| Crystal | Symmetry | Case | Method | Remark | Result |
|---|---|---|---|---|---|
| Ti4GaC2 | Cmcm | neutral Ga vacancy, 42-atom cell | DFT-PBEsol | - | DOS near EF (about ±0.4 eV) 0.601 states/eV per atom |
| MgSn2HgTe4 | P2/m | neutral Li interstitial, 32-atom cell, from the pure elements | BLYP | doubtful: it includes the strain energy of another functional's geometry | formation energy -0.49 eV |
| Pt2Sn5 | R-3m | - | DFT-r2SCAN | - | formation energy from the elements -0.31 eV/atom |
| AgAlS2 | P3m1 | tin dopant on a sulfur site (Sn_S) (4-fold site), 1 in 18 | AM05 | - | cell spin magnetic moment 0.002 Bohr magnetons; largest on-site spin moment 0.000 Bohr magnetons |